Computed values

r²SCAN on HSE06 geometries run on hexagonal GaN, O_{i}, charge -1, spin 1/2, about Cs symmetry, nucleus: Ga with 4 N at 1.95 to 1.99 Å, 4.31 Å from the atom with the most spin, mean of 2 alike (remark: this charge is never the stable one) finished: quadrupole coupling eQVzz/h of ⁶⁹Ga = 12.9 MHz, net spin on the atom (in its Voronoi cell) = 0.002 electrons